DFT results

* single molybdenum adatom on the (111) surface of platinum with quarter-monolayer chlorine coverage: PBEsol (remark: the clean slab's structure differs between functionals; the added element's arrangement is assumed) adatom–Cl bond length (shortest) at the lowest-barrier diffusion transition state 2.23 Å, elevation above the unadsorbed surface's outermost atom at the activated state of the easiest hop 0.02 Å, QTAIM (Bader) charge at the saddle point of the lowest-barrier hop 1.48 e, absolute Hirshfeld spin moment of the adatom at the saddle point of the easiest hop 0.00 μ_B